formula & space group & case & method & result \\
\hline
iridium oxide & #136 & under biaxial strain of -1% in the (110) plane & optB88-vdW & density of states within about 0.2 eV of the Fermi level 0.487 states/eV per atom \\
rock-salt indium nitride & #225 & (001) biaxial strain, ε$_∥$ = +1.5%, ε$_⊥$ = 0 & PBEsol & mean in-plane stress, positive in tension 5.556 GPa \\